Calculated properties

| compound | symmetry | theory | result |
|---|---|---|---|
| LaCoAl₄Si₂ | P4/mmm, #123 | DFT-r2SCAN | interband contribution to ε_2 at 3 eV 19; interband contribution to ε_2 at 5 eV 10 |
| Y₂IrPdGa₄ | Amm2, #38 | DFT-r2SCAN | interband contribution to ε_2 at 0.5 eV 50; interband contribution to ε_2 at 0.75 eV 28; interband contribution to ε_2 at 1 eV 19; interband contribution to ε_2 at 1.25 eV 19; interband contribution to ε_2 at 1.5 eV 26; interband contribution to ε_2 at 2 eV 16 |
| MnRhPdAl | I-4m2, #119 | DFT-r2SCAN | interband contribution to ε_2 at 3 eV 13; interband contribution to ε_2 at 5 eV 6.5 |
| MgRh₂Al₃ | Cmcm, #63 | DFT-r2SCAN | interband contribution to ε_2 at 0.5 eV 26; interband contribution to ε_2 at 0.75 eV 11; interband contribution to ε_2 at 1 eV 6.8; interband contribution to ε_2 at 1.25 eV 5.4; interband contribution to ε_2 at 1.5 eV 5.8; interband contribution to ε_2 at 2 eV 6.0 |
| NiIr₂Zn | Cm, #8 | DFT-r2SCAN | interband contribution to ε_2 at 3 eV 18; interband contribution to ε_2 at 5 eV 6.7 |
| Cu2RhGa | F-43m | DFT-r2SCAN | interband contribution to ε_2 at 0.5 eV 41; interband contribution to ε_2 at 0.75 eV 16; interband contribution to ε_2 at 1 eV 6.5; interband contribution to ε_2 at 1.25 eV 8.0; interband contribution to ε_2 at 1.5 eV 14; interband contribution to ε_2 at 2 eV 13 |
| MgTiCu₄Al₂ | P4/mmm, #123 | DFT-r2SCAN | interband contribution to ε_2 at 3 eV 19; interband contribution to ε_2 at 5 eV 10 |
| Y₂CdGe₂ | P4/mbm, #127 | DFT-r2SCAN | interband contribution to ε_2 at 3 eV 20; interband contribution to ε_2 at 5 eV 7.8 |
| Zr3Mn2Al | P4/mmm | DFT-r2SCAN | interband contribution to ε_2 at 3 eV 14; interband contribution to ε_2 at 5 eV 7.9 |
| lanthanum dialuminide (LaAl₂) | P6/mmm, #191 | DFT-r2SCAN | interband contribution to ε_2 at 0.5 eV 14; interband contribution to ε_2 at 0.75 eV 13; interband contribution to ε_2 at 1 eV 17; interband contribution to ε_2 at 1.25 eV 22; interband contribution to ε_2 at 1.5 eV 18; interband contribution to ε_2 at 2 eV 16 |
| La₂Ir₃PtAl₄ | P-4m2, #115 | DFT-r2SCAN | interband contribution to ε_2 at 0.5 eV 53; interband contribution to ε_2 at 0.75 eV 37; interband contribution to ε_2 at 1 eV 32; interband contribution to ε_2 at 1.25 eV 25; interband contribution to ε_2 at 1.5 eV 24; interband contribution to ε_2 at 2 eV 17 |
| NbRhP₂ | Pnma, #62 | DFT-r2SCAN | interband contribution to ε_2 at 3 eV 16; interband contribution to ε_2 at 5 eV 14 |
| Ti₂AgZn₃ | P4/mmm, #123 | DFT-r2SCAN | interband contribution to ε_2 at 0.5 eV 60; interband contribution to ε_2 at 0.75 eV 39; interband contribution to ε_2 at 1 eV 33; interband contribution to ε_2 at 1.25 eV 29; interband contribution to ε_2 at 1.5 eV 27; interband contribution to ε_2 at 2 eV 17 |
| MgIn₄ | I4/m, #87 | DFT-r2SCAN | interband contribution to ε_2 at 3 eV 4.1; interband contribution to ε_2 at 5 eV 0.82 |
| TiNi4Pt | P6/mmm | DFT-r2SCAN | interband contribution to ε_2 at 0.5 eV 58; interband contribution to ε_2 at 0.75 eV 71; interband contribution to ε_2 at 1 eV 55; interband contribution to ε_2 at 1.25 eV 53; interband contribution to ε_2 at 1.5 eV 37; interband contribution to ε_2 at 2 eV 40 |
| Mg₄Ga₂N | I4₁/amd, #141 | DFT-r2SCAN | interband contribution to ε_2 at 3 eV 17; interband contribution to ε_2 at 5 eV 5.9 |
| Zr3NbAl8 | R3m | DFT-r2SCAN | interband contribution to ε_2 at 0.5 eV 58; interband contribution to ε_2 at 0.75 eV 43; interband contribution to ε_2 at 1 eV 34; interband contribution to ε_2 at 1.25 eV 28; interband contribution to ε_2 at 1.5 eV 24; interband contribution to ε_2 at 2 eV 26 |
| Mg4NiCu2 | R-3m | DFT-r2SCAN | interband contribution to ε_2 at 0.5 eV 55; interband contribution to ε_2 at 0.75 eV 37; interband contribution to ε_2 at 1 eV 40; interband contribution to ε_2 at 1.25 eV 34; interband contribution to ε_2 at 1.5 eV 26; interband contribution to ε_2 at 2 eV 16 |
| La₂PdPt₄Zn₃ | P-4m2, #115 | DFT-r2SCAN | interband contribution to ε_2 at 0.5 eV 56; interband contribution to ε_2 at 0.75 eV 53; interband contribution to ε_2 at 1 eV 42; interband contribution to ε_2 at 1.25 eV 29; interband contribution to ε_2 at 1.5 eV 24; interband contribution to ε_2 at 2 eV 17 |
| Sc₅VRu₆ | Cmmm, #65 | DFT-r2SCAN | interband contribution to ε_2 at 0.5 eV 42; interband contribution to ε_2 at 0.75 eV 20; interband contribution to ε_2 at 1 eV 8.9; interband contribution to ε_2 at 1.25 eV 7.2; interband contribution to ε_2 at 1.5 eV 18; interband contribution to ε_2 at 2 eV 23 |
| PdAu₆ | P4/mmm, #123 | DFT-r2SCAN | interband contribution to ε_2 at 0.5 eV 40; interband contribution to ε_2 at 0.75 eV 28; interband contribution to ε_2 at 1 eV 31; interband contribution to ε_2 at 1.25 eV 18; interband contribution to ε_2 at 1.5 eV 16; interband contribution to ε_2 at 2 eV 14 |
| YNiAl₄ | Pmma, #51 | DFT-r2SCAN | interband contribution to ε_2 at 3 eV 19; interband contribution to ε_2 at 5 eV 7.8 |
| CaPd₅B₂ | Immm, #71 | DFT-r2SCAN | interband contribution to ε_2 at 3 eV 11; interband contribution to ε_2 at 5 eV 5.2 |
| Hf₅RuZn₄ | P4/mmm, #123 | DFT-r2SCAN | interband contribution to ε_2 at 0.5 eV 39; interband contribution to ε_2 at 0.75 eV 32; interband contribution to ε_2 at 1 eV 32; interband contribution to ε_2 at 1.25 eV 27; interband contribution to ε_2 at 1.5 eV 28; interband contribution to ε_2 at 2 eV 28 |
| AgGa₃ | Pm-3m, #221 | DFT-r2SCAN | interband contribution to ε_2 at 0.5 eV 62; interband contribution to ε_2 at 0.75 eV 27; interband contribution to ε_2 at 1 eV 29; interband contribution to ε_2 at 1.25 eV 46; interband contribution to ε_2 at 1.5 eV 39; interband contribution to ε_2 at 2 eV 27 |
| ordered Mg₃In₀.₇₅Ga₀.₂₅ | P4/mmm, #123 | DFT-r2SCAN | interband contribution to ε_2 at 3 eV 6.6; interband contribution to ε_2 at 5 eV 1.1 |
| ScTiPt2Cu2Al2 | P-4m2 | DFT-r2SCAN | interband contribution to ε_2 at 3 eV 11; interband contribution to ε_2 at 5 eV 13 |
| Ba₂Au₆Ge | P-3m1, #164 | DFT-r2SCAN | interband contribution to ε_2 at 3 eV 8.5; interband contribution to ε_2 at 5 eV 6.0 |
| ScAu₄In | C2/m, #12 | DFT-r2SCAN | interband contribution to ε_2 at 3 eV 13; interband contribution to ε_2 at 5 eV 7.0 |
| CaPtAs₂ | P2/m, #10 | DFT-r2SCAN | interband contribution to ε_2 at 0.5 eV 2.5; interband contribution to ε_2 at 0.75 eV 3.7; interband contribution to ε_2 at 1 eV 4.9; interband contribution to ε_2 at 1.25 eV 9.6; interband contribution to ε_2 at 1.5 eV 19; interband contribution to ε_2 at 2 eV 13 |
| VCrRuSi | F-43m, #216 | DFT-r2SCAN | interband contribution to ε_2 at 3 eV 30; interband contribution to ε_2 at 5 eV 12 |
| Bi3S4 | C2/m | r²SCAN+rVV10 | interband contribution to ε_2 at 3 eV 17; interband contribution to ε_2 at 5 eV 9.3 |